Calculated properties

At the DFT (PBEsol) level, layered hexagonal Al0.67Sc0.33N doped with 16.7 cat% B, held flat (wz (0001) in-plane lattice, ε∥ = -2%, 1 SQS, Al24Sc16B8N48) (remark: not checked against measurements) shows a relative energy with respect to the wurtzite film of 221.8 meV per formula unit.
At the ωB97M-V//ωB97X-D3(BJ) level, the gas-phase dissociative ionization e⁻ + WCl3Br2 → WCl3Br⁺ + Br + 2 e⁻ (remark: not checked against measurements) shows a thermochemical reaction threshold ΔE(0 K) of 10.07 eV.
According to DD-r²SCAN, a C substitutional on Si in quartz (SiO2) [P3_221, No. 154] (net magnetization 1 μB (q = +1), 0 μB (q = 0)) (remark: other motions may carry the capture; one vibration describes it poorly; the carrier changes its orbital on the way; such barriers missed their lab check, and real ones can be far lower) has a Marcus electron-capture barrier, q = +1 of 2.30 eV.
According to ωB97M-V without VV10//ωB97X-D3(BJ), gaseous CHFCl2 (name: dichlorofluoromethane) has an electric dipole moment of 1.26 D and an α_iso (static, electronic) of 6.58 Å^3.
According to rev-vdW-DF2//r²SCAN+rVV10, CO on a Si(100)-(2×1) slab whose dimer atoms each carry one F (coverage 0.85 per nm², reacted: its C on 2 Si, inserted into a surface bond, and in the surface 1 Si-Si bond opened) (remark: not checked against measurements; other products may be lower) has an energy change on reactive adsorption of the gas-phase molecule (negative if exothermic) of -0.40 eV.
At the HSE06 on r²SCAN geometries level, an O atom (bonded to 1 In and 2 Ga at 1.85 to 2.12 Å) in a-InGaO (In:Ga = 1:5) (pristine structure from quench run 1) (remark: such values missed their lab check; a learned potential made the glass) shows a ¹⁷O quadrupole coupling C_Q (eQV_zz/h) of 6.49 MHz.
At the transition-state theory on r²SCAN+rVV10 level, the reaction Si-H + HBr → Si-Br + H2 of one molecule with one Si-H bond in a-SiCN:H (39 at.% H, Si36N22C28H54) (at one 1.49 Å Si–H bond selected for a low product energy, attacked Si coordinated by 1 H and 3 N, leaving H by 1 Si) (remark: not checked against measurements; the glass is a bond-switching model; other bonds change too; no tunnelling or back reaction) shows a base-10 logarithm of the ZPE-inclusive rate prefactor in s⁻¹ at 25 °C of 13.3, a log10 of the first-order rate constant in s⁻¹ at 400 °C for a molecule adjacent to the bond of 8.3, a log10 per-bond rate (s⁻¹, equilibrated with 1 bar of gas, 400 °C) of -1.2, a base-10 logarithm of the ZPE-inclusive rate prefactor in s⁻¹ at 400 °C of 13.4, a log10 of the first-order rate constant in s⁻¹ at 900 °C for a molecule adjacent to the bond of 10.6 and a log10 per-bond rate (s⁻¹, equilibrated with 1 bar of gas, 900 °C) of 2.1.
At the r²SCAN+rVV10 level, polar Pca2₁ ZrO2 with cation-site La and anion-site Cl fractions of 3.12% and 1.56% respectively (zero external stress, random alloy modelled by one Zr31LaO63Cl SQS) shows an effective coordination number around La of 6.9, a mean bond length of lanthanum atoms of 2.398 Å, an effective coordination number around Zr of 6.7, a mean bond length of zirconium atoms of 2.150 Å, an effective coordination number around O of 3.4 and a mean bond length of oxygen atoms of 2.151 Å.
At the DFT-LDA level, layered hexagonal AlN doped with 4.17 cat% Gd, held flat (zero external stress, random alloy modelled by one Al46Gd2N48 SQS) (remark: not checked against measurements) shows an energy difference from the wurtzite phase, E − E_wurtzite of 192.8 meV per formula unit.
According to HSE06 on r²SCAN geometries, an O atom (bonded to 2 In and 1 Zn at 1.92 to 2.12 Å) in amorphous InGaZnO_x (In/Ga/Zn molar ratio 1/1/2) (pristine structure from quench run 2) (remark: such values missed their lab check; a learned potential made the glass) has a ¹⁷O quadrupole coupling C_Q (eQV_zz/h) of 4.45 MHz.
At the HSE06 ΔSCF on r²SCAN+rVV10 geometries level, a C atom (in C3H9Si; bonded to 3 H and Si; one of 3 alike) of the adsorbed product of the step SiMe3(NMe2) → SiMe3* + NMe2* on bare GaAs(110) surface (adsorbate coverage of 0.74 per nm²) (remark: its lab check passed, but had no case like this; the product may have lower forms) shows a binding energy Eb of the carbon 1s level with respect to the vacuum level of the surface without adsorbates (calibrated to one measured line) of 288.96 eV.
According to r²SCAN with HSE06 band edges, a Hf substitutional on Y in cubic Y2O3 (at the 24d position, 6 × O at ⟨d⟩ = 2.28 Å, all Δμ = 0 relative to the elements) (remark: a lower state may be missing; not checked against measurements) has a formation energy ΔEf with the Fermi level at the center of the bandgap of -0.56 eV and a favored charge state for the Fermi level at the gap center of 1 e.
According to ωB97M-V//ωB97X-D3(BJ), gaseous WBr6 (name: tungsten hexabromide) (remark: not checked against measurements; far from the other functionals) has a vertical EA of 4.40 eV, an adiabatic electron affinity EA_ad of 4.57 eV and an anion vertical detachment energy of 4.63 eV.
At the r²SCAN+rVV10 level, B2H6 on clean amorphous InGaZnO4 (molecularly adsorbed at 0.86 per nm²) (remark: one small patch, and a learned potential made the glass; at best metastable, as a reacted form is lower in r2SCAN+rVV10) shows a minimum H-Zn distance between adsorbate H and surface Zn of 1.87 Å and a largest B-H bond length change, adsorbed minus free molecule of 0.053 Å.
At the r²SCAN+rVV10//rev-vdW-DF2 level, NH2NH adsorbed on Mo(110) with an O precoverage of 6.2 nm⁻² (surface cell area 1.12 nm²) (remark: the same calculation in rev-vdW-DF2 missed its lab check on clean surfaces) shows a formation energy relative to NH3(g) and H2(g) of -0.48 eV and an adsorption energy difference from the bare surface (positive if weaker) of -0.13 eV.
According to optB88-vdW//rev-vdW-DF2, the reaction C2H5* → C2H4* + H* on Si-terminated hexagonal MoSi2(10-11) (remark: not checked against measurements) has a reaction energy with each species adsorbed separately of -0.09 eV.